Simulation summary

r2SCAN run on am-InGaZnO4, O atom (bonded to 1 In, 1 Ga and 1 Zn; 3.55 Å from the defect) at interstitial H (charge -1; as a hydroxyl; nearest metals Zn at 2.2 Å, Ga at 2.4 Å, Ga at 2.6 Å, In at 2.7 Å and Ga at 3.1 Å) (remark: not checked against measurements; a learned potential made the glass; the structure isn't a minimum in HSE06; metals trap two of the electrons, and in HSE06 such forms are almost never as stable as charge +1; includes a lasting rearrangement of the glass; without the cell's charged background, about 0.2 eV higher per unit of positive charge; with the core hole its sign may differ) finished: initial-state O 1s binding-energy shift (relative to its element's mean in the defect-free film) = -0.13 eV, initial-state O 1s binding-energy shift (relative to the same atom without the defect) = 0.05 eV
LAK + defect scattering theory run on orthorhombic Al3Ni (Pnma), interstitial Cl (remark: not checked against measurements; a host atom left its site as it relaxed) finished: residual resistivity in the dilute limit (averaged over directions) = 35.0 μΩ cm per at.%
r²SCAN+rVV10 run on (allyl)(cyclopentadienyl)palladium adsorbed on α-cristobalite SiO2(101) with 4.9 single silanols per nm², 0.61 intact molecules per nm² finished: shortest bond from adsorbate Pd to surface H = 2.33 Å, largest change in Pd-C bond length on adsorption = 0.085 Å, largest change in C-C bond length on adsorption = -0.031 Å
r²SCAN+rVV10//rev-vdW-DF2 run on rhombohedral B6P (R-3m) (remark: not checked against measurements) finished: harmonic free energy of formation at 200 °C (from α-boron and black phosphorus) = -0.313 eV/atom, harmonic free energy of formation at 300 °C (from α-boron and black phosphorus) = -0.311 eV/atom, harmonic free energy of formation at 400 °C (from α-boron and black phosphorus) = -0.309 eV/atom
RPBE//r²SCAN+rVV10 run on otherwise H-terminated Si(001)-(2×1), reaction Si3H8(g) → Si2H5* + SiH3* (dissociative adsorption; Si2H5 goes to the Si atom and SiH3 to the Ge atom) at neighbouring atoms of two dimers in one row (bare Si and bare Ge), 2.36 nm² supercell (remark: not checked against measurements) finished: adsorption energy before reaction (negative if bound) = 0.06 eV, reaction energy (from the separated reactants to the product) = -1.57 eV
ωB97M-V//ωB97X-D3(BJ) run on loss of I⁺ from gas-phase AsI3⁺ leaving neutral AsI2 (remark: not checked against measurements) finished: dissociation energy at 0 K = 3.12 eV
rev-vdW-DF2 run on NH2* + O* → NH* + OH* step on the (111) surface of Rh finished: N-H distance in the transition state (breaking bond) = 1.37 Å, H-O distance in the transition state (forming bond) = 1.18 Å, magnitude of the transition state's imaginary frequency (rigid slab) = 1331 cm-1, net Bader charge on the adsorbate in the transition state = -0.93 e, zero-point correction to the forward barrier = -0.16 eV
PBEsol run on polar orthorhombic (Pca2_1) HfO2, Ca on 3.12% of cation sites, compensating O vacancies on 1.56% of O sites, uncompensated O vacancies on 1.56% of O sites, stress-free, single Hf31CaO62 special quasirandom structure, lowest-barrier path found without constraints for polarization reversal in 32 formula units (remark: not checked against measurements; a path that begins at a vacancy wasn't tried) finished: switching barrier = 54.3 meV per formula unit
PBE0-D3(BJ)/SMD//B3LYP-D4 with 12 explicit outer waters run on aqueous-phase deprotonation reaction [Co(NH2OH)(H2O)5]²⁺ → [Co(NH2OH)(OH)(H2O)4]⁺ + H⁺, ligand, in any protonation state: hydroxylamine (remark: the same calculation in ωB97M-V/SMD missed its lab check; the method's mean absolute error on like measurements is 2.2 log units) finished: pKa at 25 °C = 5.6
TASK run on a regular Si-Si bond near the interface of Si4O5N2 on Si(001), 1.0 Å into the Si from interface 1, at a site bonded to 1 O + 3 Si (remark: one site in one model; one charge is only metastable; the same calculation in HSE06 missed its lab check) finished: transition level above valence band of Si (+2/0) = -1.04 eV
rev-vdW-DF2 run on Al-terminated Al3Ti(110) surface with one Al atom at 1.1 Å depth replaced by As finished: height of As above the clean surface's top atoms = -0.95 Å, displacement of As from the lattice site = 0.16 Å, distance from As to the nearest Ti = 2.61 Å, distance from As to the nearest Al = 2.79 Å, Bader charge of As = -1.35 e, largest displacement of a host atom = 0.12 Å
r²SCAN+rVV10 run on monoclinic (P21/c) ZrO2 with La on 12.5% of the cation sites and Ta on 12.5% of the cation sites, stress-free, one quasi-random Zr24La4Ta4O64 cell finished: mean static permittivity (at fixed strain) = 22.6, lowest principal static permittivity (at fixed strain) = 17.7, middle principal static permittivity (at fixed strain) = 24.0, highest principal static permittivity (at fixed strain) = 26.1
transition-state theory on PBEsol with r²SCAN+rVV10's prefactor run on Cu adatom on Cu(1 ML)/Ru(0001), pseudomorphic (remark: not checked against measurements; the added element's arrangement is assumed) finished: rate per path of hopping in the easiest direction (25 °C) = 7.2e+10 s⁻¹
harmonic transition-state theory on r²SCAN+rVV10//rev-vdW-DF2 run on SiH2Br2_ads → SiHBr2_ads + H_ads on silicon-terminated tetragonal MoSi2(112) (remark: the same calculation in rev-vdW-DF2 missed its lab check on barriers) finished: log10 of the forward rate constant in s⁻¹ (200 °C) = 8.3, log10 of the forward rate constant in s⁻¹ (300 °C) = 9.0, log10 of the forward rate constant in s⁻¹ (400 °C) = 9.4, log10 of the backward rate constant in s⁻¹ (300 °C, per site at unit coverages) = -2.5, log10 of the reaction probability per collision from the gas (300 °C) = -3.5
PBEsol run on (221)-oriented cubic TiN surface (Fm-3m), unreconstructed, vicinal to N-terminated (111), second most stable step-edge termination (PBEsol, mid-range chemical potentials), lowest-coordinated atom 2-fold N, excess of 0.33 N atoms per period relative to bulk plus terraces (remark: not checked against measurements) finished: work function = 7.28 eV; vs experiment: TiN (Fm-3m): work function = 4.6 eV
RPBE on rescaled PBEsol geometries run on (401)-oriented cubic Al surface (Fm-3m), stepped surface with (100) terraces, unreconstructed (remark: not checked against measurements) finished: surface energy = 0.93 J/m2; vs experiment: Al (Fm-3m): mean surface energy = 1.1 J/m² (300 K, approximate)
r2SCAN run on a-InGaO (In:Ga = 1:5), Ga atom (bonded to 5 O; 3.74 Å from the defect) at interstitial H (charge -1; as a hydroxyl; nearest metals Ga at 2.6 Å, Ga at 2.6 Å, Ga at 2.7 Å, Ga at 2.8 Å and Ga at 2.8 Å) (remark: such values missed their lab check; a learned potential made the glass; metals trap two of the electrons, and in HSE06 such forms are almost never as stable as charge +1; includes a lasting rearrangement of the glass) finished: quadrupole coupling C_Q of ⁷¹Ga = -25.3 MHz, field-gradient asymmetry η = 0.82
ωB97M-V//r²SCAN+rVV10 run on amorphous Si3N4 surface with 4.3 NH2 nm⁻² and 4.3 NH nm⁻², reaction N-H* + CoCp(CO)2 → N-Co(CO)2* + CpH (CoCp(CO)2 = dicarbonyl(cyclopentadienyl)cobalt), surface cell area 1.16 nm² (remark: r2SCAN+rVV10 missed its lab check on barriers; its edge-sharing tetrahedra may be unusually reactive; one patch of a glass that a learned potential made; the slab has a lower form) finished: activation barrier (from the adsorbed state) = 2.03 eV, transition-state energy (relative to the separated reactants) = 1.26 eV
B2GP-PLYP-D3(BJ)//ωB97X-D3(BJ) run on gas-phase ion-pair formation e⁻ + In(NEtMe)3 → In(NEtMe)2⁻ + NEtMe⁺ (rearranged) + e⁻ (remark: not checked against measurements) finished: thermochemical threshold energy at 0 K = 5.56 eV
HSE06 run on V_O near the a-HfO2/a-In3GaZn2O8 interface, at a depth of 1.1 Å in amorphous HfO2 from interface 1, with 2 Hf and 1 Zn nearest neighbors (remark: one site in one model; one charge is only metastable; a lower structure may be missing; this method missed its lab check) finished: transition level above valence band of amorphous In3GaZn2O8 (+2/0) = 3.01 eV, transition level below conduction band of amorphous In3GaZn2O8 (+2/0) = -0.74 eV, transition level above valence band of amorphous HfO2 (+2/0) = 3.43 eV, transition level below conduction band of amorphous HfO2 (+2/0) = 2.12 eV
PBE0-D3(BJ)//ωB97X-D3(BJ) run on HCHO + H channel of gas-phase OCH3 dissociation, parent molecule: methoxy radical (remark: not checked against measurements) finished: bond dissociation energy at 0 K = 1.06 eV
RPBE//rev-vdW-DF2 run on tetragonal Mo3P (I-42m) (remark: not checked against measurements) finished: formation energy (from solid Mo and black phosphorus) = -0.35 eV/atom
r2SCAN run on polar orthorhombic (Pca21) Hf0.5Zr0.5O2 with Ca on 3.12% of the cation sites and compensating vacancies on 1.56% of the O sites, stress-free, one Zr16Hf15CaO63 SQS, homogeneous ferroelectric reversal along the tetragonal-mediated path (remark: not checked against measurements) finished: switching barrier = 48.1 meV per formula unit, energy of the reversed state relative to the start, with the dopants left in place = 16.5 meV per formula unit, spontaneous polarization (half the charge switched along c) = 47.2 μC/cm²
r²SCAN-D4//PBE0-D3(BJ) run on gas-phase reaction Ge(NiPr2)4 → Ge(NiPr2)3 + NiPr2 (remark: not checked against measurements) finished: bond dissociation enthalpy at 298 K = 179.8 kJ/mol
DD-r²SCAN run on m-HfO2, Pd-on-Hf substitution, total spin moment of 1 μB in the -1 charge state and 0 μB in the -2 charge state, with a metastable structure in the -2 charge state (remark: a lower electronic state was found) finished: transition level above valence band (-1/-2) = 3.82 eV, transition level below conduction band (-1/-2) = 2.76 eV
LDA run on polar orthorhombic (Pca21) ZrO2 with Lu on 12.5% of the cation sites and Ta on 12.5% of the cation sites, stress-free, one quasi-random Zr24Lu4Ta4O64 cell, lowest unconstrained path found for polarization reversal in 32 formula units (remark: not checked against measurements) finished: switching barrier = 30.0 meV per formula unit
rev-vdW-DF2 run on dissociation step *Mo(C6H6)2 → *Mo(C6H6) + *C6H6 on the (321) facet of Mo (remark: DFT didn't follow the whole path) finished: Mo-C distance in the transition state (breaking bond) = 2.25 Å, magnitude of the transition state's imaginary frequency (rigid slab) = 105 cm-1, net Bader charge on the adsorbate in the transition state = -1.61 e, zero-point correction to the forward barrier = -0.01 eV
r²SCAN molecular dynamics run on C (Fd-3m), recoiling C atom, bonded to 4 C, 184-atom cell at 0 K, kicked about 3° off [-1-1-1], 69° from pointing at a bonded neighbour, on a line that passes 0.2 Å from the C atom 4.6 Å ahead (remark: not checked against measurements) finished: energy stored in the relaxed damage (after a recoil of 35.7 eV) = 18.85 eV
transition-state theory on optB88-vdW//r²SCAN+rVV10 run on bare (110) face of tungsten, reaction [C2H3O2]* + Mo(CO)6 → [C2H3O2]Mo(CO)5* + CO at a full inhibitor layer of acetic acid (bound by AcOH → C2H3O2* + ½ H2; 7.4 per nm²), less one molecule per cell,, in-plane cell area 1.48 nm², pressure of the gas 10 Pa (remark: not checked against measurements; a lower path may exist; with estimated vibrations) finished: Arrhenius activation energy of the reaction from the adsorbed state (250 °C) = 1.91 eV, log10 of the rate constant of the reaction from the adsorbed state in s⁻¹ (250 °C) = -8.4, log10 of the reverse rate constant in s⁻¹ (250 °C) = 3.7, log10 of the reaction probability per collision (250 °C) = -21.5
RPBE run on Pd_4 cluster on the clean Ta-terminated θ-TaN(0001) surface, most stable configuration found, no reaction with the surface (remark: the same calculation in r2SCAN+rVV10 missed its lab check; a larger cell may hold a lower, longer shape; this method wrongly makes the bulk metal magnetic) finished: energy per atom relative to the bulk metal = -1.21 eV
rev-vdW-DF2 run on AlCl3 adsorbed on Al-terminated θ-CuAl2(001) finished: shortest bond from adsorbate Al to surface Al = 2.54 Å, shortest bond from adsorbate Cl to surface Al = 2.41 Å, longest Al-Cl bond length within the adsorbate = 2.33 Å
detailed balance with unit sticking on optB88-vdW//rev-vdW-DF2 run on AlI3 surface species on an Al3Ta(110) slab with aluminum termination (remark: the same calculation in rev-vdW-DF2 missed its lab check on binding energies) finished: log10 of the desorption rate constant in s⁻¹ (200 °C) = -9.8, log10 of the desorption rate constant in s⁻¹ (300 °C) = -5.1, log10 of the desorption rate constant in s⁻¹ (400 °C) = -1.9